{"compound": "LaCd2SnGe", "space_group": "I4mm", "method": "AM05", "E_form [eV/atom]": -0.39}
{"compound": "SrCaAgSb", "space_group": "F-43m", "method": "MACE-MPA-0 (machine-learned potential)", "E_form [eV/atom]": -0.68}
{"compound": "Sr3CaMg6Ga2", "space_group": "R3m", "method": "PBEsol", "E_form [eV/atom]": -0.19}
{"compound": "BaCdPt2O6", "space_group": "Amm2", "method": "MACE-MPA-0 (machine-learned potential)", "E_form [eV/atom]": -1.16}
{"compound": "AuTlSe2", "space_group": "C2", "method": "PBEsol", "E_form [eV/atom]": -0.05}
{"compound": "Hf3InN", "space_group": "Pm-3m", "method": "r²SCAN+rVV10", "E_form [eV/atom]": -0.84}
{"compound": "Ca2In2Se5", "space_group": "P-3m1", "method": "r²SCAN+D3(BJ)", "E_form [eV/atom]": -1.40}
{"compound": "Zr2TiGa", "space_group": "P4/mmm", "method": "HSE06", "remark": "doubtful: it includes the strain energy of another functional's geometry", "E_form [eV/atom]": -0.30}
{"compound": "Al2GaB6", "space_group": "R-3m", "method": "r2SCAN", "E_form [eV/atom]": 0.12}
{"compound": "LiTaOsSn", "space_group": "F-43m", "method": "MS2", "E_form [eV/atom]": -0.31}
{"compound": "InAl4As4Bi", "space_group": "R3m", "method": "PBEsol", "E_form [eV/atom]": -0.23}
{"compound": "Ca2FeAgO6", "space_group": "R-3", "method": "PBEsol", "E_form [eV/atom]": -1.64}
{"compound": "Y6C3Se2S", "space_group": "C2/m", "method": "PBEsol", "E_form [eV/atom]": -1.28}
{"compound": "InB3Sb4", "space_group": "P-4m2", "method": "HSE06", "remark": "doubtful: it includes the strain energy of another functional's geometry", "E_form [eV/atom]": 0.37}
{"compound": "TaReMoP3", "space_group": "Cm", "method": "LDA", "remark": "doubtful: it includes the strain energy of another functional's geometry", "E_form [eV/atom]": -0.67}
{"compound": "Cu2TlInSe4", "space_group": "I-4", "method": "optB88-vdW", "remark": "doubtful: it includes the strain energy of another functional's geometry", "E_form [eV/atom]": -0.27}